* SnGeO3 (space group Cmcm): HSE06 hybrid DFT (remark: doubtful) computed smallest direct gap 1.120 eV
* MgGa2O4 (space group Pnma), +3.38% shear strain between [100] and [010]: HSE06 hybrid DFT computed smallest direct gap 4.922 eV
* trigonal ScGe2SbTe5 (space group P3m1), external pressure of 1 GPa: HSE06 hybrid DFT computed smallest direct gap 0.604 eV, hole mass (harmonic mean over directions) 0.115 m_e
* orthorhombic Sc2Se2Te (space group Immm), under biaxial strain of +1% in the (001) plane: r2SCAN meta-GGA computed smallest direct gap 1.528 eV